First-principles data

PBEsol run on TaW4Ge2Si8 in I4/mmm, Al substituting for Si (site 2 of 4), 6.25% Al finished: density of states within about 0.4 eV of the Fermi energy = 0.214 states/eV per atom
PBEsol run on cubic NbCo5 in #216, zirconium-on-niobium substitution, 1 in every 4 substituted finished: density of states within about 0.4 eV of the Fermi energy = 1.389 states/eV per atom, spin polarization near EF = -60.75 %, total spin magnetic moment of the cell = 22.82 μ_B, maximum atom-resolved spin moment = 1.600 μ_B
HSE06 run on Li2ScMnSe4 in P2/m, neutral Sc vacancy, 32-atom cell finished: density of states within about 0.4 eV of the Fermi energy = 0.269 states/eV per atom, spin polarization near EF = 77.73 %, total spin magnetic moment of the cell = 13 μ_B, maximum atom-resolved spin moment = 4.096 μ_B
optB88-vdW run on tetragonal TiNi2ZnAl4 in #139 finished: density of states within about 0.4 eV of the Fermi energy = 0.426 states/eV per atom
HSE06 run on pašavaite (Pd3Pb2Te2), neutral vacant palladium site (9-fold site), supercell of 28 atoms finished: density of states within about 0.4 eV of the Fermi energy = 0.262 states/eV per atom
LDA run on hexagonal TiMo2TaS8 in #187, selenium-on-sulfur substitution (site 1 of 4), with 12.5% selenium finished: density of states within about 0.4 eV of the Fermi energy = 0.312 states/eV per atom
PBEsol run on tetragonal Co3ZnGa2 in #123 finished: density of states within about 0.4 eV of the Fermi energy = 0.602 states/eV per atom
PBEsol run on orthorhombic Sc3Fe4Ge2Si2 in #71 (remark: not the ground state) finished: density of states within about 0.4 eV of the Fermi energy = 0.904 states/eV per atom, spin polarization near EF = -36.21 %, maximum atom-resolved spin moment = 1.549 μ_B
HSEsol run on cubic MgZrIrCo in #216 finished: density of states within about 0.4 eV of the Fermi energy = 0.192 states/eV per atom
PBEsol run on TaNbAgS4, neutral vacant niobium site in a sheet, supercell of 28 atoms finished: density of states within about 0.4 eV of the Fermi energy = 0.475 states/eV per atom
LDA run on rhombohedral Hf4Ti3CN6 in #160 finished: density of states within about 0.4 eV of the Fermi energy = 0.341 states/eV per atom
PBEsol run on W in Pm-3n, Li substituting for W (12-fold site), 1 in 32 finished: density of states within about 0.4 eV of the Fermi energy = 0.472 states/eV per atom
PBEsol run on monoclinic tungsten diarsenide in #12, neutral arsenic-on-tungsten antisite, supercell of 36 atoms finished: density of states within about 0.4 eV of the Fermi energy = 0.384 states/eV per atom
BLYP run on Ti3Pt in Pm-3n, In substituting for Ti, 1 in 24 finished: density of states within about 0.4 eV of the Fermi energy = 1.211 states/eV per atom
HSE06 run on Nb4FeP in P4/mcc, Ta substituting for Nb, 1 in 16 finished: density of states within about 0.4 eV of the Fermi energy = 0.628 states/eV per atom
PBEsol run on trigonal TaNbCN in #156, boron-on-carbon substitution, 1 in every 9 substituted finished: density of states within about 0.4 eV of the Fermi energy = 0.539 states/eV per atom